- ZrCaSiGeO7 (space group P1): r²SCAN (remark: doubtful: the cell and its end members may not have kept one structure) alloy formation enthalpy from the C2 parent compounds CaZrSi2O7 and CaZrGe2O7 2.070 meV atom⁻¹